DFT results

| crystal | symmetry | system | method | valence band maximum below the vacuum level [eV] |
|---|---|---|---|---|
| BaSrCdPBi(100) | Cmc2₁ | slab thickness = 9.2 Å | LDA | 3.60 |